DFT results

- orthorhombic Ag6AlBi (#25), uniaxially strained by +0.75% along [010]: PBE first-shell Al bond distance (max.) 3.293 Å
- monoclinic GaAl3O6 (#8), uniaxially strained by +1.6% along [001]: PBEsol first-shell Al bond distance (max.) 2.022 Å, average Poisson strain -0.538 %
- InAl5 (C2/m), +1.5% uniaxial strain along [001]: PBE first-shell Al bond distance (max.) 3.181 Å, average Poisson strain -0.587 %
- orthorhombic GaAlN2 (#31), uniaxially strained by +2.4% along [100]: PBE first-shell Al bond distance (max.) 1.930 Å, average Poisson strain -0.573 %